Formula & Method & Remark & Result \\
\hline
one Ti adatom on monolayer WSe$_2$ stretched biaxially by 3% & rev-vdW-DF2 & the same calculation in r2SCAN+rVV10 missed its lab check on barriers; a closer site of lower spin may have been missed & hopping barrier along the easiest diffusion direction 0.517 eV \\
single C adatom on clean ZrN(100) & rev-vdW-DF2 & the same calculation in r2SCAN+rVV10 missed its lab check on barriers; the program warned about an electronic state & hopping barrier along the easiest diffusion direction 1.937 eV \\
a single Ni adatom on Mo(110) under 3% of biaxial tension & RPBE & not checked against measurements & hopping barrier along the easiest diffusion direction 0.371 eV \\
Si/Au(111) (single adatom) & RPBE & the same calculation in r2SCAN+rVV10 missed its lab check on barriers & hopping barrier along the easiest diffusion direction 0.160 eV \\
isolated Re atom on Cl–Si(111) with one Cl bonded to every outermost Si atom & r2SCAN+rVV10 & this method missed its lab check on barriers; it has partly or wholly broken a bond of the surface; assumes that the spin changes freely along the path & hopping barrier along the easiest diffusion direction 0.857 eV \\
Zr/Ru(10$\bar{1}$0) (single adatom) & PBEsol & the same calculation in r2SCAN+rVV10 missed its lab check on barriers & hopping barrier along the easiest diffusion direction 0.058 eV; hopping diffusion barrier along the second easiest direction 1.222 eV \\
a single Mn adatom on Ta(100) & RPBE & the same calculation in r2SCAN+rVV10 missed its lab check on barriers; functionals disagree on its spin & hopping barrier along the easiest diffusion direction 1.072 eV \\
Os/Al(111) (single adatom) & RPBE & the same calculation in r2SCAN+rVV10 missed its lab check on barriers; it's partly embedded in the top layer & hopping barrier along the easiest diffusion direction 0.512 eV; activation barrier for atomic exchange between the adatom and the surface layer 0.012 eV \\
a single Ni adatom on Cu(110) under 1.5% of biaxial tension & r2SCAN+rVV10 & not checked against measurements; the adatom is metastable, as it's lower once it enters or rearranges the surface & hopping barrier along the easiest diffusion direction 0.308 eV; hopping diffusion barrier along the second easiest direction 1.453 eV; activation barrier for atomic exchange between the adatom and the surface layer 0.373 eV \\
a single Ag adatom on Ag(111) under 1.5% of biaxial tension & PBEsol & not checked against measurements & hopping barrier along the easiest diffusion direction 0.072 eV \\
lone indium adatom on otherwise adsorbate-free β-Si$_3$N$_4$(0001) & PBEsol & the same calculation in r2SCAN+rVV10 missed its lab check on barriers; the adatom is metastable, as it's lower once it enters or rearranges the surface; the surface is metastable, as it has a lower form & hopping barrier along the easiest diffusion direction 0.427 eV \\
Re/Hf(0001) (single adatom) & r2SCAN+rVV10 & this method missed its lab check on barriers; the program warned about an electronic state; the slab's magnetism may be an artefact & hopping barrier along the easiest diffusion direction 0.157 eV \\
single Na adatom on clean GaN(10$\bar{1}$0) & rev-vdW-DF2 & the same calculation in r2SCAN+rVV10 missed its lab check on barriers & hopping barrier along the easiest diffusion direction 0.114 eV; hopping diffusion barrier along the second easiest direction 0.829 eV \\